{"formula": "Sr4BiI5", "sg": "#12", "case": "O on the Bi site, at the defect's most favorable μ limit", "xc": "r²SCAN+rVV10 with HSE06 band edges", "E_form at the VBM (q = +1) [eV]": 0.64, "E_form at the VBM (q = 0) [eV]": 1.41, "E_form at the VBM (q = -1) [eV]": 3.30}
{"formula": "tetragonal SiS2", "case": "Ti on the Si site", "xc": "HSE06", "charge-state transition level (0/-) referenced to the VBM [eV]": 2.52, "charge-state transition level (0/-) under the CBM [eV]": 1.68}
{"formula": "h-BN", "sg": "P63/mmc", "case": "Mg on B's site next to Mg on B's site", "xc": "PBE0", "remark": "Mg_B–Mg_B can rearrange into a lower defect", "association energy for (Mg_B-Mg_B)^0 from Mg_B^0 + Mg_B^0 (energy cost of separating the pair) [eV]": 2.85, "association energy for (Mg_B-Mg_B)^2- from Mg_B^- + Mg_B^- (energy cost of separating the pair) [eV]": 0.54}
{"formula": "NdNi2Si2", "sg": "#139", "case": "(103)-oriented surface, Ni termination above Si", "xc": "r²SCAN", "out-of-plane displacement of outer nickel atoms (positive away from the slab centre) [Å]": -0.34}